Si(CH3)3(OC(CH3)(CHC(CH3)(O)))* dissociation to CH3* + Si(CH3)2(OC(CH3)(CHC(CH3)(O)))* on the (0001) facet of ruthenium | rev-vdW-DF2 (remark: not checked against measurements) | reaction energy (each species adsorbed separately) -0.72 eV
surface reaction SiHF3* → SiHF2* + F* on the Si-terminated IrSi(011) surface (axes b < a < c) | RPBE//rev-vdW-DF2 (remark: not checked against measurements) | reaction energy (each species adsorbed separately) -1.20 eV
reaction SiF* + H* → HF* + Si* on Ni/Si-terminated NiSi(010) (axes b < a < c) | rev-vdW-DF2 (remark: not checked against measurements) | reaction energy (each species adsorbed separately) 1.84 eV
surface reaction RhH(PF3)3* → Rh(PF3)3* + H* on the Si-terminated MnP-type RhSi(011) surface (axes b < a < c) | optB88-vdW//rev-vdW-DF2 (remark: this method puts whole depositions too far uphill) | reaction energy (each species adsorbed separately) -0.39 eV
surface decomposition of SiBr3Cl* to SiBr2Cl* + Br* on the Si termination of TaSi2(10-12) | rev-vdW-DF2 (remark: not checked against measurements) | reaction energy (each species adsorbed separately) -1.36 eV
the reaction CH3C(CH2)NCH* → CH3C(CH)NCH* + H* on Si-terminated CoSi2(111) | RPBE//rev-vdW-DF2 (remark: not checked against measurements) | reaction energy (each species adsorbed separately) 0.03 eV
bare Ir(111), reaction MoO2Cl2 → MoO2Cl* + Cl* (dissociative adsorption), 1.02 nm² cell | RPBE//r2SCAN+rVV10 (remark: not checked against measurements) | reaction energy (from the separated reactants to the product) -0.34 eV | reaction energy (from the separated reactants to the product, at the best site found) -0.38 eV
the reaction SiCl3* → SiCl2* + Cl* on Si-terminated NbSi2(10-12) | RPBE//rev-vdW-DF2 (remark: not checked against measurements) | reaction energy (each species adsorbed separately) -0.44 eV
the reaction SiBr3Cl* → SiBr3* + Cl* on Si-terminated tetragonal WSi2(112) | rev-vdW-DF2 (remark: not checked against measurements) | reaction energy (each species adsorbed separately) -1.60 eV
amorphous Al2O3 surface with an OH density of 7.2 nm⁻², reaction [C6H5S]* + MoO2Cl2 → Cl* + [C6H5S]MoO2Cl at a full inhibitor layer of benzenethiol (bound by PhSH + OH* → C6H5S* + H2O; 2.7 per nm²), less one molecule per cell,, 1.11 nm² cell | r2SCAN+rVV10 (remark: not checked against measurements; one patch of a glass that a learned potential made; the slab has a lower form) | reaction energy (from the separated reactants to the adsorbed products) -1.08 eV | reaction energy (from the separated reactants to the separated products) -0.24 eV
fragmentation of surface-bound Al(CH3CH(CH2)CH3)3Cl into Al(CH3CH(CH2)CH3)2Cl and CH3CH(CH2)CH3 adsorbates on the aluminum-terminated (100) face of RuAl | optB88-vdW//rev-vdW-DF2 (remark: this method puts whole depositions too far uphill) | reaction energy (each species adsorbed separately) -0.38 eV
CH3C(N)CHO(a) → CH3C(N)CO(a) + H(a) on the Cu(111) facet | optB88-vdW//rev-vdW-DF2 (remark: not checked against measurements) | reaction energy (each species adsorbed separately) 0.74 eV
surface reaction between Al(CH3)3* and WCl5* giving Al(CH3)3Cl* and WCl4* on tungsten (110) | r2SCAN+rVV10//rev-vdW-DF2 (remark: this method puts whole depositions too far uphill; a bond is so stretched that an adsorbate may be little more than its pieces) | reaction energy (each species adsorbed separately) -0.95 eV
surface decomposition of CH3C(CH2)CH2* to CH3C(CH)CH2* + H* on the Si termination of Mo3Si(110) | r2SCAN+rVV10//rev-vdW-DF2 (remark: not checked against measurements) | reaction energy (each species adsorbed separately) 0.17 eV
β-Si3N4(0001) with 6.0 × 10^14 cm⁻² NH2 and 6.0 × 10^14 cm⁻² NH, etch step (*N)2(*NH)Si(NH2) + HCl(g) → (*N)(*NH)SiCl(NH2) + *NH (HCl breaking the Si-N back bond (to *N)), 1.50 nm² cell | r2SCAN+rVV10 (remark: not checked against measurements) | reaction energy (from the separated reactants to the product) 0.51 eV
*Mo(NH)(CO)4 → *Mo(CO)4 + *NH on β-Mo2N(001) (Mo/N-terminated) | RPBE//rev-vdW-DF2 (remark: this method puts whole depositions too far uphill; a bond is so stretched that an adsorbate may be little more than its pieces; a ligand is bound by another atom than usual) | reaction energy (each species adsorbed separately) 0.11 eV
the reaction COH* → CO* + H* on Mo(110) | rev-vdW-DF2 (remark: not checked against measurements) | reaction energy (each species adsorbed separately) -0.84 eV
decomposition of adsorbed SiCl3CH3 to adsorbed SiCl2CH3 and adsorbed Cl on silicon-terminated TiSi(210) (indexed with b < c < a) | optB88-vdW//rev-vdW-DF2 (remark: not checked against measurements) | reaction energy (each species adsorbed separately) -1.40 eV
amorphous SiO2 with 4.1 OH per nm², reaction O-H* + HfCpCl3 → O-HfCl3* + CpH (HfCpCl3 = trichloro(cyclopentadienyl)hafnium) at a full inhibitor layer of bis(dimethylamino)dimethylsilane (bound by SiMe2(NMe2)2 + H* → SiC4H12N* + C2H7N; 2.1 per nm²), 1.45 nm² cell | r2SCAN+rVV10 (remark: not checked against measurements; one patch of a glass that a learned potential made; the separated products may be too high; the slab has a lower form) | reaction energy (from the separated reactants to the separated products) 0.56 eV
aminated m-HfO2(001) with 3.8 bridging NH2 and 3.8 bridging OH per nm², etch step *Hf + *OH + HI(g) → *Hf-I + H2O(g) (HI turning OH into H2O), 1.06 nm² cell | ωB97M-V//r2SCAN+rVV10 (remark: not checked against measurements; other bonds change too; the surface is metastable, as it has a lower form) | reaction energy (from the separated reactants to the separated products) 0.88 eV | reaction energy (from the separated reactants to the adsorbed products, before desorption) -1.56 eV | desorption energy of the gaseous product 2.44 eV
otherwise H-covered Si(001)-2×1 with unrebonded SB steps, reaction SiH3* + H* → SiH2* + H2(g) (elimination from an adsorbed fragment; the group's H leaves with the other site's H) at two neighbouring atoms of a step's edge (Si-SiH3 and Si-H), 4.73 nm² cell | rev-vdW-DF2//r2SCAN+rVV10 (remark: not checked against measurements) | reaction energy (to the separated products, at the best site found) 1.03 eV
otherwise H-passivated Ge(001)-2×1 surface, reaction GeH3* + H* → GeH2* + H2(g) (elimination from an adsorbed fragment; the group's H leaves with the other site's H) at the two atoms of one dimer (Ge-GeH3 and Ge-H), 2.56 nm² cell | r2SCAN+rVV10 (remark: not checked against measurements; the path's product lies well above the lowest) | reaction energy (to the separated products) 1.72 eV | reaction energy (to the adsorbed products, before desorption) 1.69 eV | desorption energy of the gaseous product 0.03 eV
SiBr4(ads) → SiBr3(ads) + Br(ads) on Si-terminated tetragonal MoSi2(112) | rev-vdW-DF2 (remark: not checked against measurements) | reaction energy (each species adsorbed separately) -1.61 eV
reaction of H2O* with Cl* to form HCl* and OH* on Si-terminated C49-TiSi2(021) (cell with a < c < b) | rev-vdW-DF2 (remark: not checked against measurements) | reaction energy (each species adsorbed separately) 0.31 eV
reaction CH3NH2* → CH3NH* + H* on Si-terminated ZrSi2(021) (axes c < a < b) | r2SCAN+rVV10//rev-vdW-DF2 (remark: not checked against measurements) | reaction energy (each species adsorbed separately) -1.25 eV
CH2CCCHCHCH* + O* → CH2CCCHCHC* + OH* on Rh(211) | RPBE//rev-vdW-DF2 (remark: not checked against measurements) | reaction energy (each species adsorbed separately) -0.44 eV
elementary step TiF2* + H* → TiF* + HF* on Si/Ti-terminated Ti5Si3(0001) | RPBE//rev-vdW-DF2 (remark: this method puts whole depositions too far uphill; its magnetic state may differ from rev-vdW-DF2's; the program warned about an electronic state) | reaction energy (each species adsorbed separately) 2.85 eV
detachment of CH2CHCH2 from surface-bound Co(CH2CHCH2), with both CH2CHCH2 and Co staying adsorbed, on Co/Si-terminated CoSi(100) | r2SCAN+rVV10//rev-vdW-DF2 (remark: this method puts whole depositions too far uphill; the energy of spin polarization is rev-vdW-DF2's; the slab's lower magnetic state isn't used) | reaction energy (each species adsorbed separately) 0.75 eV
hydroxylated m-ZrO2(-111) with 4.5 bridging OH/nm², reaction O-H* + RuO4 → O-RuO3(OH)*, 1.33 nm² cell | HSE06-D3(BJ)//r2SCAN+rVV10 (remark: not checked against measurements; other bonds change too) | reaction energy (from the separated reactants to the adsorbed products) -1.11 eV
bond-breaking step that turns adsorbed CH3CCHCCH2 into adsorbed CH2CCHCCH2 plus hydrogen adatom on Al/Rh-terminated RhAl(110) | RPBE//rev-vdW-DF2 (remark: not checked against measurements) | reaction energy (each species adsorbed separately) -0.01 eV
the reaction AlH2(N(CH3)3)* → AlH2* + N(CH3)3* on Al/Co-terminated CoAl(110) | rev-vdW-DF2 (remark: this method puts whole depositions too far uphill) | reaction energy (each species adsorbed separately) 0.27 eV
bare TiN(100) slab, reaction Mo(PhEt)2 → C16H19Mo* + H* (by C-H scission, with the H going to the surface's N; Mo(PhEt)2 = bis(ethylbenzene)molybdenum), 1.16 nm² cell | rev-vdW-DF2//r2SCAN+rVV10 (remark: not checked against measurements; a structure isn't fully relaxed) | reaction energy (from the separated reactants to the adsorbed products) -0.07 eV